Simulation summary

1. 2H-aluminum nitride, Fe at the Al position (Fe_{Al}), charge -1, spin 2, about Cs symmetry, nucleus: N with 3 Al at 1.84 to 1.85 Å and 1 Fe at 2.04 Å, 2.04 Å from the atom with the most spin, mean of 2 alike: PBEsol on HSE06 geometries (remark: not a gapped ground state in this method) ¹⁴N Fermi contact hyperfine constant 1.76 MHz, nitrogen-14 anisotropic hyperfine parameter (A∥ − a)/2 0.59 MHz, e²Qq/h (¹⁴N) -0.21 MHz, site spin magnetisation (Voronoi-cell integration) 0.101 electrons
2. hexagonal gallium(III) nitride, As–Li defect pair (As_{N}–Li_{Ga}), charge -1, spin 1/2, about C3v symmetry, nucleus: N with 4 Ga at 1.94 to 1.96 Å, 3.46 Å from the atom with the most spin, mean of 3 alike: PBEsol on HSE06 geometries ¹⁴N Fermi contact hyperfine constant 5.33 MHz, nitrogen-14 anisotropic hyperfine parameter (A∥ − a)/2 1.71 MHz, e²Qq/h (¹⁴N) 0.29 MHz, site spin magnetisation (Voronoi-cell integration) 0.034 electrons
3. cubic BN, Zn on B's site, charge +1, spin 1, about C3v symmetry, nucleus: N with 4 B at 1.55 to 1.57 Å, 2.38 Å from the atom with the most spin, mean of 3 alike: PBEsol on HSE06 geometries ¹⁴N Fermi contact hyperfine constant 0.85 MHz, nitrogen-14 anisotropic hyperfine parameter (A∥ − a)/2 0.95 MHz, e²Qq/h (¹⁴N) 0.27 MHz, site spin magnetisation (Voronoi-cell integration) 0.033 electrons